| compound | theory | remark | result |
|---|---|---|---|
| amorphous Si57Ca43 oxynitride with 13% N | r²SCAN+rVV10 | a learned potential made the glass | gravimetric density 2.826 g/cm^3; Young's modulus 83.3 GPa; mean cation coordination number 4.93; bond length averaged over all bonds 2.054 Å; E$_{form}$ -2.92 eV per atom |
| amorphous Fe68Co16P11Y5 | DFT-r2SCAN | a learned potential made the glass | gravimetric density 7.214 g/cm^3; bond length averaged over all bonds 2.617 Å; E$_{form}$ -0.0748 eV per atom |
| silicon yttrium oxynitride glass (Y/(Si+Y) = 0.28, N/(N+O) = 0.48) | r²SCAN+rVV10 | a learned potential made the glass | gravimetric density 3.616 g/cm^3; Young's modulus 142 GPa; mean cation coordination number 4.67; bond length averaged over all bonds 1.955 Å; E$_{form}$ -2.26 eV per atom |
| Bi$_{0.46}$W$_{0.4}$Te$_{0.14}$O$_{2.17}$ glass | r²SCAN+rVV10 | a learned potential made the glass | gravimetric density 7.014 g/cm^3; Young's modulus 39.7 GPa; mean cation coordination number 5.29; bond length averaged over all bonds 2.115 Å; E$_{form}$ -1.80 eV per atom |
| amorphous Si49C40N11 at 2.800 g/cm³ | r²SCAN with HSE06's shift | a learned potential made the glass; this method failed a lab check: refractive index | refractive index at 633 nm 2.623 |
| Si$_{0.72}$Sr$_{0.28}$O$_{1.72}$ glass | DFT-r2SCAN | a learned potential made the glass | zero-frequency dielectric constant 6.82 |
| amorphous Si59H34C7 at 2.000 g/cm³ | r²SCAN with HSE06's shift | a learned potential made the glass; this method failed a lab check: refractive index | refractive index at 633 nm 3.558 |
| amorphous Al₂₄.₈Mg₆.₉B₅.₇Ti₃.₃O₅₉.₃ | DFT-r2SCAN | a learned potential made the glass | zero-frequency dielectric constant 9.85 |
| Zn$_{0.67}$In$_{0.24}$Sn$_{0.09}$O$_{x}$ glass | r²SCAN+rVV10 | a learned potential made the glass | gravimetric density 6.047 g/cm^3; Young's modulus 96.6 GPa; mean cation coordination number 4.62; bond length averaged over all bonds 2.043 Å; E$_{form}$ -1.62 eV per atom |
| Sb$_{0.11}$Te$_{0.59}$Se$_{0.3}$ glass | r²SCAN+rVV10 | a learned potential made the glass | gravimetric density 5.502 g/cm^3; Young's modulus 18.9 GPa; mean coordination number (MCN) 2.33; bond length averaged over all bonds 2.733 Å; E$_{form}$ 0.0460 eV per atom |
| Ge$_{0.31}$Te$_{0.09}$Se$_{0.6}$ glass | DFT-r2SCAN | a learned potential made the glass | zero-frequency dielectric constant 9.13 |
| amorphous Hf58Ti34Sr8 oxide | r²SCAN with HSE06's shift | a learned potential made the glass | calculated Tauc gap energy E$_{T}$ 4.43 eV; refractive index at 633 nm 2.153 |